Crystal & Space group & Case & Functional & Remark & Result & expt. \\
\hline
trigonal K$_{2}$PdC$_{2}$ & P$\bar{3}$m1 & -2.25% biaxial strain in the (10-10) plane & DFT (PBEsol) & - & volume 23.0 A^3/atom & - \\
tetragonal SiSe$_{2}$ & I$\bar{4}$2d & - & DFT (LDA) & - & calculated energy band gap 2.04 eV & SiSe2 (phase not stated): band gap 2.4 eV \\
monoclinic TaWReP$_{3}$ & Cm & - & DFT (PBEsol) & - & volume 14.5 A^3/atom & - \\
NaInSe2 & R-3m & +2.4% uniaxial strain along [1-100] & DFT (PBEsol) & without LO-TO splitting & highest phonon wavenumber at q = 0 (without LO–TO splitting) 198 1/cm & - \\
trigonal GeBi$_{2}$Sb$_{2}$Te$_{7}$ & P3m1 & - & hybrid DFT (HSE06) & doubtful: the step to a band edge, which was taken from another method's bands, may not hold here & calculated energy band gap 0.52 eV & - \\
rhombohedral Co$_{3}$NiGe$_{4}$ & R3 & -0.8% biaxial strain in the (0001) plane & DFT (PBEsol) & - & out-of-plane strain ε$_{⊥}$ for the (0001) orientation 0.653 % & - \\
monoclinic Na$_{3}$LiNb$_{4}$O$_{12}$ & C2 & +0.75% biaxial strain in the (001) plane & HSE06@PBE & - & calculated minimum direct band gap 5.852 eV & - \\
tetragonal SnWO$_{5}$ & I4mm & - & MACE-MPA-0 (machine-learned potential) & - & volume 19.4 A^3/atom & - \\
hexagonal Ta$_{5}$P$_{6}$ & P6$_{3}$/mcm & - & DFT (PBEsol) & - & volume 16.4 A^3/atom & - \\
orthorhombic TiV$_{2}$NbO$_{8}$ & Cmm2 & -2% uniaxial strain along [001] & DFT (PBEsol) & - & maximum distance from Ti to its first-shell neighbors 1.983 Å; mean transverse normal strain 0.608 % & - \\
InAlSb2 & R3m & at 0.5 GPa & DFT (PBE) & - & volume 32.8 A^3/atom & - \\
monoclinic ordered AlP$_{0.25}$As$_{0.75}$ & Cm & - & PET-MAD-S 1.6 (machine-learned potential) & - & E$_{f}$ -0.64 eV/atom & - \\